We ran HSE on rhombohedral LiFeS2 (lithium iron sulfide) (space group R3m) and found that its calculated E_g^dir is 1.88 eV.
When orthorhombic V3FeB2 (vanadium iron boride) (space group Pmm2) is calculated with r²SCAN, the formation enthalpy is -0.6 eV/atom.
We ran r²SCAN on cubic rubidium hexaiodotellurate(IV) and found that its formation enthalpy is -0.9 eV/atom.
When cubic Sc3Pb intermetallic (space group Pm-3m) is calculated with GGA-PBE, the volume per atom is 24 A^3/atom.